Calculated properties

PBEsol predicts that Hf3Si3N8 [Pm, No. 6] has a cell volume per atom of 13 A^3/atom.

SevenNet-0 (machine-learned potential) gives CdMnSe2 [I-42d, No. 122] a G_VRH of 13.99 GPa, a VRH Young's modulus of 38.55 GPa, a Hill-averaged Poisson ratio of 0.378, a polycrystalline P-wave velocity of 3.833 km s⁻¹, a transverse acoustic velocity v_T in polycrystalline form of 1.698 km s⁻¹ and an elastic Debye temperature θ_D of 188.2 K.